Mo at the Σ5 (210)[001] symmetric tilt grain boundary in fcc Rh, substituting for Rh, 6.19 solute atoms per nm²
functional: PBEsol + Landauer transport
remark: the same calculation in r2SCAN missed its lab check on pure metals' clean boundaries; may not be converged
ΔRA relative to the clean boundary: 0.308 fΩ m²
specific resistance: 0.625 fΩ m²
⟨R⟩, average electron reflection probability: 59.4 %
Landauer conductance per unit cross-sectional area: 0.9503 ×10¹⁵ S/m²

NiAl (CsCl prototype) with Al replaced by Cu at the Σ5 [001](310) STGB, 3.86 solute atoms/nm²
functional: LAK + Landauer transport
remark: the same calculation in r2SCAN missed its lab check on pure metals' clean boundaries; may not be converged
ΔRA relative to the clean boundary: -0.037 fΩ m²
specific resistance: 0.558 fΩ m²
⟨R⟩, average electron reflection probability: 35.8 %
Landauer conductance per unit cross-sectional area: 0.6409 ×10¹⁵ S/m²

B at the Σ19 symmetric tilt GB with boundary plane (116) and tilt axis [1-10] in bcc Mo, at interstitial sites, 1.63 atoms nm⁻² of solute
functional: PBEsol + Landauer transport
remark: the same calculation in r2SCAN missed its lab check on pure metals' clean boundaries; may not be converged
ΔRA relative to the clean boundary: -0.057 fΩ m²
specific resistance: 0.763 fΩ m²
⟨R⟩, average electron reflection probability: 49.2 %
Landauer conductance per unit cross-sectional area: 0.6455 ×10¹⁵ S/m²

Ti solute at the fcc Cu Σ3 (112)[1-10] STGB, solute in place of Cu, solute density per area 3.19 nm⁻²
functional: LAK + Landauer transport
remark: the same calculation in r2SCAN missed its lab check on pure metals' clean boundaries; may not be converged
ΔRA relative to the clean boundary: 0.378 fΩ m²
specific resistance: 0.487 fΩ m²
⟨R⟩, average electron reflection probability: 35.4 %
Landauer conductance per unit cross-sectional area: 0.7268 ×10¹⁵ S/m²

interstitially dissolved oxygen at the asymmetric 77° boundary between (9 -5 -4 -3) and (-3 8 -5 -7) facing planes in hcp ruthenium, site ranked 98 of 116 by stability with a machine-learned interatomic potential (1 = most stable), 1.09 solute atoms/nm²
functional: r2SCAN + Landauer transport
remark: this method missed its lab check on pure metals' clean boundaries; may depend on the cell's size
ΔRA relative to the clean boundary: 0.116 fΩ m²
specific resistance: 0.820 fΩ m²
average electron reflection coefficient, incident from the (9 -5 -4 -3) grain: 54.9 %
average electron reflection coefficient, incident from the (-3 8 -5 -7) grain: 58.3 %
Landauer conductance per unit cross-sectional area: 0.6907 ×10¹⁵ S/m²

W at the Σ5 (210)[001] symmetric tilt grain boundary of Ir (fcc), solute in place of Ir, solute density per area 1.21 nm⁻²
functional: r2SCAN + Landauer transport
remark: this method missed its lab check on pure metals' clean boundaries; may not be converged
ΔRA relative to the clean boundary: 0.073 fΩ m²
specific resistance: 0.528 fΩ m²
⟨R⟩, average electron reflection probability: 52.0 %
Landauer conductance per unit cross-sectional area: 0.9847 ×10¹⁵ S/m²

Cl substituting for Cu at the (211) twin boundary in θ-CuAl2, 2.71 solute atoms per nm²
functional: LAK + Landauer transport
remark: the same calculation in r2SCAN missed its lab check on pure metals' clean boundaries; may include another fault beside the boundary; the solute changed the boundary's structure; may not be converged
ΔRA relative to the clean boundary: 0.178 fΩ m²
specific resistance: 1.13 fΩ m²
⟨R⟩, average electron reflection probability: 51.2 %
Landauer conductance per unit cross-sectional area: 0.4548 ×10¹⁵ S/m²

interstitial B at the L1_2 Al3Sc Σ5 (210)[001] symmetric tilt grain boundary, 0.89 solute atoms/nm²
functional: LAK + Landauer transport
remark: the same calculation in r2SCAN missed its lab check on pure metals' clean boundaries; may not be converged
ΔRA relative to the clean boundary: 0.22 fΩ m²
specific resistance: 1.78 fΩ m²
⟨R⟩, average electron reflection probability: 50.5 %
Landauer conductance per unit cross-sectional area: 0.2841 ×10¹⁵ S/m²